Computed values

amorphous SiO2 on amorphous InGaZnO4 (model 2), Zn atom (bonded to 3 O at 1.90 to 2.11 Å and 1 N at 1.96 Å; bonded to the added N; 1.3 Å into the amorphous InGaZnO4 from the interface) at an O vacancy with added N (charge +1; 2.2 Å into the amorphous InGaZnO4 from the interface) in a stack by PBEsol ΔSCF on HSE06 geometries (remark: atoms' shifts narrowly missed their lab check; one small model of the interface; includes a wider rearrangement of the stack; atoms move off their sites) => Zn 2p chemical shift relative to the same atom in the absence of the defect 0.14 eV, initial-state Zn 2p binding energy shift relative to the same atom in the defect-free structure 0.32 eV, Zn 2p chemical shift due to final-state effects, relative to the same atom in the defect-free system -0.18 eV
isolated Mn atom on suspended defect-free single-layer 2H-WSe2, strained 6% biaxially in tension, transition state for permeation through the layer by r2SCAN+rVV10 => deformation energy of the sheet 2.64 eV
SiO2(10-10) (α-quartz) hydroxylated with 7.6 vicinal silanols per nm², surface O atom (bonded to Si, and to In of the adsorbate; accepting an H bond from O; 0.3 Å below the adsorbate-free surface's top heavy atom) beside the adsorbed product of the step O-H* + InMe3 → O-InMe2* + CH4, coverage 0.76 × 10¹⁴ cm⁻² by HSE06 ΔSCF on r2SCAN+rVV10 geometries (remark: its lab check passed, but had no case like this; the product may have lower forms) => O 1s binding energy (referenced to the vacuum level of the adsorbate-free surface, calibrated to one measured line) 536.42 eV, ΔE_B(O 1s) relative to the substrate line -1.67 eV
4H-SiC (P63mc), Cl on C's site next to N on C's site, 4H polytype, charge -1, spin 1/2, on the hexagonal site of C and the hexagonal site of C, about C1 symmetry, nucleus: C with 4 Si at 1.88 to 1.89 Å, 4.42 Å from the atom with the most spin by r2SCAN on HSE06 geometries => atomic spin population (Voronoi partitioning) 0.016 electrons
the aqueous cleavage of the Si-C bond of SiH-CH2 at a corner of the cage Si4(CH2)6, whose other corners bear H (a cluster model of SiC) by HF2⁻, 3 further explicit waters, etchant at 1 mol/L, direct path with no adduct by r2SCAN-D4/SMD//B3LYP-D4 (remark: this method missed its lab check) => Gibbs energy of activation at 25 °C taken as the largest increase from the reactants or any preceding minimum 156.0 kJ/mol, log10 of the per-bond transition state theory rate in s⁻¹ at 25 °C in 1 M etchant -14.5
wurtzite GaN, Ca dopant on a Ga site neighboring a Fe dopant on a Ga site, charge 0, spin 2, about Cs symmetry, nucleus: Ga with 4 N at 1.93 to 1.98 Å, 3.13 Å from the atom with the most spin, mean of 2 alike by hybrid DFT (HSE06) (remark: the isotropic part lacks core polarization) => gallium-69 contact hyperfine constant 10.5 MHz, b(⁶⁹Ga) (axial hf term, A∥ = a + 2b) 0.72 MHz
amorphous mixed oxide of indium, gallium and zinc in the atomic proportions 3:2:1, Ga atom (bonded to 4 O; 3.34 Å from the defect) at an O vacancy with one H 6.8 Å away (charge +1; as H on metal; the missing O was bonded to 2 In, 1 Ga and 1 Zn; the metals nearest to the vacant site are Zn at 1.9 Å, In at 1.9 Å, Ga at 2.3 Å, In at 2.5 Å and In at 3.4 Å) by DFT (r2SCAN) (remark: not checked against measurements; a learned potential made the glass; includes a lasting rearrangement of the glass; without the cell's charged background, about 0.2 eV higher per unit of positive charge; with the core hole its sign may differ) => ΔE_B(Ga 1s, initial state) with respect to the pristine-film Ga average 0.29 eV, initial-state Ga 1s core-level binding energy shift relative to the same atom in the defect-free structure 0.20 eV
Al(C2H5)3* → Al(C2H5)2* + C2H5* step on a mixed Al/Ni-terminated NiAl(110) slab carrying 0.6 co-adsorbed iPr-amd per nm², 1.64 nm² cell, iPr-amd: N,N'-diisopropylacetamidinate by harmonic transition-state theory on r2SCAN+rVV10//rev-vdW-DF2 (remark: the same calculation in rev-vdW-DF2 missed its lab check on clean surfaces' barriers; may be too fast, as any rise to the separated fragments isn't counted) => log₁₀ of the forward rate constant k_f (s⁻¹) at 200 °C 9.8, log₁₀ of the forward rate constant k_f (s⁻¹) at 300 °C 10.3, log₁₀ of the forward rate constant k_f (s⁻¹) at 400 °C 10.7, log10 of the unblocked reaction probability per gas-surface encounter at 300 °C (no blocking by the layer) 0.0
RuTi (Pm-3m), Ag on Ti's site by optB86b-vdW on r2SCAN geometries (remark: not checked against measurements; may not be converged with the cell's size) => heat of solution of silver (references: bulk Ag and bulk Ti) 2.42 eV
H-substituted tetragonal MoSi2(112) (Si-terminated, one Si → H, site depth 2.5 Å), H at the side of the vacancy, vacancy formation included by rev-vdW-DF2 (remark: metastable, as a structure with a displaced host atom lies lower) => height of the hydrogen atom over the uppermost atoms of the pristine surface -3.34 Å, displacement Δr of H from its nominal lattice site 1.11 Å, nearest H–Mo separation 1.86 Å, nearest H–Si separation 2.24 Å, partial charge on H from Bader analysis -0.29 e, largest atomic displacement in the host lattice 0.97 Å
layered hexagonal (held flat) ZnO with Li on 25% of the cation sites and In on 25% of the cation sites, stress-free, one quasi-random Zn24Li12In12O48 cell by DFT (PBEsol) (remark: the same calculation in HSE06 missed its lab check) => calculated E_g (counting any defect levels) 0.31 eV
EtOH adsorbed on bare amorphous Al2O3, not dissociated, surface concentration 0.90E14 cm-2 by ωB97M-V//r2SCAN+rVV10 (remark: not checked against measurements; one small patch, and a learned potential made the glass; at best metastable, as a reacted form is lower in r2SCAN+rVV10) => E_ads (negative for stable adsorption) -1.56 eV